Computed values

- orthorhombic ordered Cd0.5Hg0.5S0.5Se0.5(100) in Pmn21, orthorhombic, thickness t = 10.6 Å: TPSS (remark: doubtful: it includes the strain energy of another functional's geometry) specific surface energy 0.16 J/m²
- rhombohedral RbTmO2(11-20) in R-3m, rhombohedral, thickness t = 3.4 Å: PET-OMat-S (machine-learned potential) specific surface energy 0.66 J/m²